Cu₂GeTe₃ [Imm2, No. 44] was studied in HSE06, intrinsic part, bands filled at 300 K, where its HSE06 SHC equals 78 ħ/e S/cm and its HSE06 spin Hall conductivity with spin polarization parallel to the spin current equals 112 ħ/e S/cm.